First-principles data

1. Mg12Zn3RhTe16 (I-43m, no. 217): r2SCAN+rVV10 B0 42 GPa
2. SnGe3O8 (Immm): DFT-r2SCAN E_form -1.79 eV per atom
3. Fe2Cr3O12 (P-1, no. 2): r2SCAN+U+rVV10 average volume per atom 13.1 A^3/atom
4. Ti3Al7 (C2/m, no. 12): DFT-r2SCAN rigidity modulus 87 GPa, elastic modulus (E) 209 GPa
5. ScVC2 (R-3m): DFT-r2SCAN net magnetic moment μ 0.00 μB per atom
6. K2BiNbO6 (P23, no. 195): DFT-HSE06 calculated smallest direct gap 3.39 eV, calculated band gap including spin-orbit coupling 3.43 eV
7. HfSeS (P-3m1, no. 164): DFT-r2SCAN net magnetic moment μ 0.00 μB per atom
8. Pd2Bi (I4/mmm): DFT-r2SCAN average volume per atom 18.6 A^3/atom